tetragonal Ge2 Nd1 Ru2 (space group No. 139) / r²SCAN / 5d-projected electron count per Nd site in the occupied bands: 2.0 / band center ε_5d − E_F of occupied Nd states: -2.56 eV / 4d-projected electron count per Ru site in the occupied bands: 7.5 / band center ε_4d − E_F of occupied Ru states: -2.20 eV / 4s-projected electron count per Ge site in the occupied bands: 1.3 / band center ε_4s − E_F of occupied Ge states: -9.22 eV
CsW3Cl9 (space group P-3) / r2SCAN+U+rVV10 / pressure derivative of the band gap: -33.3 meV/GPa / theoretical band gap volume deformation potential: 0.58 eV / theoretical change in the smallest direct energy gap per unit volumetric strain: 0.41 eV / slope of ln(magnetic moment) vs. ln(volume): 0.54 / bulk modulus (K): 17.3 GPa
triclinic Fe2(C2O4)(HPO4)2·2H2O (space group No. 2) / r2SCAN+U+rVV10 / mean atomic spin moment of iron including its induced spin density: 5 Bohr magnetons
orthorhombic Co4 Fe1 V3 (space group No. 38) / r²SCAN / avg. Bader charge (V): 0.98 e / avg. Bader charge (Fe): -0.62 e / avg. Bader charge (Co): -0.58 e